Computed values

optB86b-vdW predicts that a freestanding sheet of TaTe2 has a work function of 4.6 eV.
GGA-PBEsol predicts that a freestanding sheet of ReTe2 has a work function of 3.1 eV.